DFT results

Within DFT-PBEsol, ordered W₀.₅Mo₀.₅Pt (Pmm2, No. 25) is found to have an isotropic Poisson ratio (VRH) of 0.282, an isotropic aggregate VP of 5.350 km s⁻¹, a transverse sound velocity vt of the polycrystalline aggregate of 2.946 km s⁻¹ and a Debye temperature derived from elastic moduli of 396.6 K.